Computed values

When an In atom (neighbours O at 2.13, 2.15, 2.17, 2.25 and 2.38 Å; H at 1.92 Å; nearest metal Ga at 3.14 Å; 1.92 Å from the defect) at an O vacancy holding two H (charge +2; as one H on metal and a hydroxyl; the missing O was bonded to 3 In and 1 Zn; nearest metals In at 2.1 Å, In at 2.1 Å, In at 2.6 Å, Zn at 2.7 Å and Ga at 3.2 Å) in amorphous InGaZnO4 quenched at 3 K/ps is calculated with HSE06 on r2SCAN geometries (remark: such values missed their lab check, which had only other elements; a learned potential made the glass), the quadrupole coupling C_Q of ¹¹⁵In is 191 MHz and the field-gradient asymmetry η is 0.68.
When Zn/Hf co-doped zinc-blende GaN (8.33% Zn and 8.33% Hf, as fractions of cation sites) (no applied stress, one SQS realization with cell contents Ga40Zn4Hf4N48) is calculated with PBEsol (remark: not checked against measurements), the energy relative to the wurtzite phase is 5.4 meV per formula unit.
When a surface Mo atom (bonded to O and 10 Mo, and to N of the adsorbate; 1.1 Å below the adsorbate-free surface's top heavy atom; one of 2 alike) beside intact adsorbed N2H4 on Mo(110), with half a layer of O in threefold hollows (2×1) (coverage 0.89 per nm²) is calculated with r2SCAN+rVV10, the bond length Mo-O is 2.14 Å, the shortest bond length Mo-Mo is 2.58 Å, the longest bond length Mo-Mo is 3.24 Å and the bond length Mo-N (to the adsorbate) is 2.34 Å.
We ran r2SCAN on an H atom (neighbours Ga at 1.65 Å (which has 3 O), Ga at 1.88 Å (3 O); nearest O at 2.63 and 2.76 Å) at an O vacancy holding one H (charge 0; as H on metal; the missing O was bonded to 2 Ga and 1 Zn; nearest metals Ga at 1.7 Å, Ga at 2.0 Å, Zn at 2.2 Å, Ga at 3.3 Å and Ga at 3.3 Å) in amorphous In-Ga-Zn oxide (In:Ga:Zn = 1:4:1) (remark: not checked against measurements; a learned potential made the glass; it may ionize in a larger cell; this form is never the stable one in HSE06) and found that its isotropic ¹H hyperfine coupling is 93 MHz, its principal ¹H hyperfine value (smallest in size) is 81.0 MHz, its principal ¹H hyperfine value (middle in size) is 82.0 MHz and its principal ¹H hyperfine value (largest in size) is 117 MHz.
We ran r2SCAN ΔSCF on an In atom (neighbours O at 2.12, 2.16, 2.21, 2.41, 2.50 and 2.55 Å; H at 1.92 Å; nearest metal Ga at 2.97 Å; 1.92 Å from the defect) at interstitial H (charge -1; as H on metal; nearest metals In at 1.9 Å, In at 2.0 Å, Ga at 2.8 Å, Ga at 3.0 Å and In at 3.3 Å) in non-crystalline In–Ga–Zn oxide with [In]:[Ga]:[Zn] = 2:2:1 (remark: not checked against measurements; a learned potential made the glass; usually not the lowest form at this charge; without the cell's charged background, about 0.2 eV higher per unit of positive charge) and found that its core-level In 3d binding-energy shift (relative to its element's mean in the defect-free film) is -0.02 eV.
When an O atom (neighbours Ga at 1.86 Å (which has 4 O), Zn at 1.90 Å (4 O), Zn at 1.96 Å (4 O), Zn at 2.09 Å (5 O)) in amorphous In-Ga-Zn oxide (In:Ga:Zn = 1:1:4) (defect-free, quenched sample 1) is calculated with HSE06 ΔSCF on r2SCAN geometries (remark: not checked against measurements; a learned potential made the glass), the core-level O 1s binding-energy shift (relative to its element's mean in the defect-free film) is 0.11 eV.
We ran G0W0 from r2SCAN + r2SCAN+rVV10 relaxation energies on F on Se's site in GeAsSe (Pnna) (remark: a charge may not be stable; not converged with the cell's size; not checked against measurements) and found that its transition level above valence band (+1/0) is 1.35 eV and its transition level above valence band (0/-1) is 1.28 eV.
We ran RPBE//r2SCAN+rVV10 on the reaction O-SiH(NMe2)2* + H → O-Si(NMe2)2* + H2 (hydrogen abstraction by a radical; following O-H* + SiH(NMe2)3 → O-SiH(NMe2)2* + HNMe2; the grafted Si is bonded to one O of the surface) on α-cristobalite SiO2(101) with 4.9 single silanols per nm² (1.63 nm² cell) (remark: not checked against measurements) and found that its activation barrier (from the adsorbed state) is -0.03 eV, its transition-state energy (relative to the separated reactants) is 0.05 eV, its reverse barrier (from the adsorbed products) is 0.68 eV and its overall barrier (largest rise from any state to a later one, desorption included) is 0.08 eV.
When atomic N adlayer on Co(0001) (periodic surface cell of 0.85 square nanometres) is calculated with optB88-vdW//rev-vdW-DF2 (remark: not checked against measurements), the mean formation energy per adsorbate (14.1 per nm², against N2(g)) is 0.25 eV, the mean formation energy per adsorbate (15.3 per nm², against N2(g)) is 0.42 eV and the mean formation energy per adsorbate (16.5 per nm², against N2(g)) is 0.56 eV.
When Si3Ge (P-4m2) at a substitutional Te doping level of 1.5×10²¹/cm³ (12.5% of Ge positions) (atomically ordered alloy, neutral dopants on a regular lattice, r2SCAN cell of the dopant-free crystal, SOC off) is calculated with LAK on r2SCAN geometries (remark: not checked against measurements), the spectral weight kept by the unfolded band (at the Fermi surface) is 66 %, the share of the band on Te (at the Fermi surface) is 15 % and the share of the band on the replaced atom before doping (at the Fermi surface) is 4.3 %.
We ran r2SCAN+rVV10 on ZrO2 (polar orthorhombic Pca2₁) doped with Cd on 9.38% of the cation sublattice and charge-balanced by vacancies on 4.69% of O sites (no applied stress, one SQS realization with cell contents Zr29Cd3O61) (remark: not checked against measurements; the polar phase is strongly distorted) and found that its lattice constant a is 5.238 Å, its lattice constant b is 5.087 Å and its lattice constant c is 5.138 Å.
When the reaction SiH2Cl* → SiH2* + Cl* (decomposition of an adsorbed fragment; the group's Cl moves to a surface Si atom that is three or more bonds from its site, and its Si atom bonds to a surface Si atom that is two bonds from its site) at the two atoms of one dimer (Si-SiH2Cl and Si-Cl) on otherwise clean Si(001)-2×1 (2.36 nm² cell) is calculated with HSE06-D3(BJ)//r2SCAN+rVV10 (remark: not checked against measurements; a state with two lone dangling bonds may have a lower, spin-polarized form), the reaction energy is -0.56 eV.
When a single gas-phase pair of neutral He and F atoms (spin treatment: unrestricted, state: lowest found) is calculated with scalar-relativistic r2SCAN, the net number of unpaired spins (2 Å apart) is 1 and the net number of unpaired spins (2.2 Å apart) is 1.
We ran ωB97X-D3(BJ) on gaseous GaHEt2 (name: diethylhydridogallium) and found that its Hirshfeld charge on the Ga atom is 0.46 e, its Hirshfeld charge on the lone H on the central Ga is -0.15 e and its Hirshfeld charge on each ethyl ligand is -0.15 e.
When an O atom (bonded to 1 In and 3 Zn; 2.70 Å from the defect) at interstitial H (charge +1; as a hydroxyl; nearest metals Zn at 2.3 Å, In at 2.5 Å, Zn at 2.7 Å, Zn at 2.7 Å and Zn at 2.8 Å) in amorphous In-Zn oxide (In:Zn = 1:3) is calculated with LAK on r2SCAN geometries (remark: such values missed their lab check; a learned potential made the glass; includes a lasting rearrangement of the glass), the quadrupole coupling C_Q of ¹⁷O is -0.89 MHz.
We ran optB88-vdW//rev-vdW-DF2 on the SiBr3/TiSi2(021) adsorption system (C49 phase, Si outermost layer, axes ordered a < c < b) (remark: the same calculation in rev-vdW-DF2 missed its lab check; some starts fell apart, so it may be short-lived) and found that its formation energy (against HBr(g), SiH4(g) and H2(g)) is -3.37 eV.